- La2Au6Si [P-3m1]: PBEsol (remark: without LO-TO splitting) ω_max(Γ) 256 1/cm
- rhombohedral InGeSb [R3m, no. 160]: PBEsol (remark: without LO-TO splitting) ω_max(Γ) 166 1/cm
- orthorhombic FeGaSn [Pmmm, no. 47]: MACE-MPA-0 (machine-learned potential) (remark: not the ground state; without LO-TO splitting) ω_max(Γ) 235 1/cm
- Ti2Mo2AgCu5 [P4mm]: PET-OMat-S (machine-learned potential) (remark: without LO-TO splitting) ω_max(Γ) 278 1/cm